Calculated properties

## NeCs2PdI6 in Fm-3m
hybrid DFT (HSE06) results
calculated bandgap: 1.0 eV

## BaZnF4 in Cmc21
r²SCAN, of the electrons alone, at long wavelengths results
refractive index: 1.552
birefringence: 0.031
measured: refractive index 1.5155 (single crystal, middle principal value, along polar a axis (A21am setting))

## Na2TlYO4 in P2/m
DFT (r2SCAN) results
bulk modulus B: 88 GPa

## wurtz-kesterite Cu2ZnSiSe4
r²SCAN, of the electrons alone, at long wavelengths results
birefringence: 0.044
refractive index: 2.838